V2MoAl in P42/mmc, #131, W at the Mo position, with 12.5% tungsten by r2SCAN meta-GGA → a 4.785 Å, c lattice constant 4.962 Å, average bond length at the dopant site (14 nearest neighbors) 2.799 Å, atomic volume change ΔΩ/Ω_0 0.081 %